{"formula": "SnTiPbSrS6", "sg": "#216", "xc": "GGA-PBE", "electronic DOS in a window of about ±0.2 eV centered on the Fermi energy [states/eV per atom]": 0.275}
{"formula": "manganese platinum silver germanide (MnPtAgGe)", "sg": "#216", "case": "with the lattice vectors of MnCoAgGe", "xc": "GGA-PBEsol", "electronic DOS in a window of about ±0.2 eV centered on the Fermi energy [states/eV per atom]": 0.372, "mean Fermi speed [10⁵ m/s]": 5.278, "spin polarization P close to the Fermi level [%]": 17.25, "largest local magnetic moment (spin contribution) [μB]": 3.496}
{"formula": "C15 Mo2Zr", "case": "+1.6% (001) biaxial strain, out-of-plane dimension fixed", "xc": "LDA", "electronic DOS in a window of about ±0.2 eV centered on the Fermi energy [states/eV per atom]": 0.550, "energy difference ΔE with respect to the unstrained lattice [meV/atom]": 12.79, "average in-plane stress (σ_xx + σ_yy)/2 (tensile > 0) [GPa]": 6.970}
{"formula": "ZrSiCSn", "sg": "Pmm2", "case": "on the lattice of GeSiCSn", "xc": "r²SCAN", "electronic DOS in a window of about ±0.2 eV centered on the Fermi energy [states/eV per atom]": 0.590, "mean Fermi speed [10⁵ m/s]": 3.611}
{"formula": "CuGe3SSe3", "sg": "#160", "xc": "GGA-PBE", "electronic DOS in a window of about ±0.2 eV centered on the Fermi energy [states/eV per atom]": 0.450}
{"formula": "CoAgSn2", "sg": "P-3m1", "xc": "AM05+SOC", "electronic DOS in a window of about ±0.2 eV centered on the Fermi energy [states/eV per atom]": 0.650, "mean Fermi speed [10⁵ m/s]": 5.297}
{"formula": "SnGe5Si2", "sg": "#160", "case": "(0001) biaxial strain, ε = -0.75%", "xc": "GFN1-xTB (tight binding)", "electronic DOS in a window of about ±0.2 eV centered on the Fermi energy [states/eV per atom]": 0.073, "energy difference ΔE with respect to the unstrained lattice [meV/atom]": 1.210, "average in-plane stress (σ_xx + σ_yy)/2 (tensile > 0) [GPa]": -0.971}
{"formula": "intermetallic Rb2BiPb3", "sg": "#166", "case": "with the lattice vectors of K2BiPb3", "xc": "GGA-PBEsol", "remark": "doubtful", "electronic DOS in a window of about ±0.2 eV centered on the Fermi energy [states/eV per atom]": 0.499}
{"formula": "B2 RuSc", "case": "under 8 GPa", "xc": "WC", "electronic DOS in a window of about ±0.2 eV centered on the Fermi energy [states/eV per atom]": 0.818, "mean Fermi speed [10⁵ m/s]": 5.669}
{"formula": "InGaB2N4", "sg": "#123", "xc": "r²SCAN", "electronic DOS in a window of about ±0.2 eV centered on the Fermi energy [states/eV per atom]": 0.085}
{"formula": "indium selenide (InSe)", "sg": "#216", "xc": "vdW-DF-cx", "electronic DOS in a window of about ±0.2 eV centered on the Fermi energy [states/eV per atom]": 0.545, "mean Fermi speed [10⁵ m/s]": 5.174, "total-energy difference E − E_R3m [meV/atom]": 254.0}
{"formula": "strontium niobium tin oxide (Sr2NbSnO6)", "sg": "#123", "xc": "AM05", "electronic DOS in a window of about ±0.2 eV centered on the Fermi energy [states/eV per atom]": 0.416}
{"formula": "intermetallic Co2NiCu2Al5", "sg": "#99", "case": "(001) biaxial strain, ε = +1.5%", "xc": "LDA", "electronic DOS in a window of about ±0.2 eV centered on the Fermi energy [states/eV per atom]": 0.426, "largest local magnetic moment (spin contribution) [μB]": 0.326}
{"formula": "hafnium zirconium nitride (Hf3Zr2N5)", "sg": "#166", "case": "(0001) biaxial strain, ε = -0.5%", "xc": "WC", "electronic DOS in a window of about ±0.2 eV centered on the Fermi energy [states/eV per atom]": 0.332}
{"formula": "GaAs", "sg": "P63/mmc", "xc": "GGA-PBEsol", "electronic DOS in a window of about ±0.2 eV centered on the Fermi energy [states/eV per atom]": 0.416, "ΔE relative to the ZB phase [meV/atom]": 275.7}
{"formula": "rocksalt YAs", "xc": "GGA-PBE", "electronic DOS in a window of about ±0.2 eV centered on the Fermi energy [states/eV per atom]": 0.110, "directionally averaged bare plasma frequency [eV]": 2.279, "orientation-averaged ρλ product [10⁻¹⁶ Ω m²]": 65.64}